HfSe3 (space group No. 11), (001) biaxial strain, ε_∥ = -1.5%, ε_⊥ = 0; rVV10; electronic density of states near the Fermi level (within about 0.2 eV): 0.145 states/eV per atom; E_strain: 4.728 meV per atom; average in-plane stress (tensile positive): -2.001 GPa
Y2Ir2In (space group No. 71), ε_biax = +3% in the (100) plane; optB88-vdW; electronic density of states near the Fermi level (within about 0.2 eV): 0.686 states/eV per atom
VPdAl2 (space group No. 123); HISS; electronic density of states near the Fermi level (within about 0.2 eV): 0.585 states/eV per atom; average v_F: 3.808 10⁵ m/s; stiffness matrix element C11: 145.7 GPa; stiffness matrix element C12: 232.0 GPa; stiffness matrix element C13: 125.1 GPa; stiffness matrix element C33: 225.3 GPa
V4GaGe (space group P4/mmm); HSE06; electronic density of states near the Fermi level (within about 0.2 eV): 0.424 states/eV per atom
Ge7C (space group No. 38), ε_biax = +1.6% in the (001) plane; SOGGA; electronic density of states near the Fermi level (within about 0.2 eV): 0.148 states/eV per atom; E_strain: 3.689 meV per atom; average in-plane stress (tensile positive): 1.923 GPa
CaCu2As2 (space group No. 164); r2SCAN; electronic density of states near the Fermi level (within about 0.2 eV): 0.701 states/eV per atom
Nb6GaBi (space group No. 200); r2SCAN; electronic density of states near the Fermi level (within about 0.2 eV): 1.330 states/eV per atom
Hf2O (space group No. 164); r²SCAN+SOC; electronic density of states near the Fermi level (within about 0.2 eV): 0.216 states/eV per atom; average v_F: 6.969 10⁵ m/s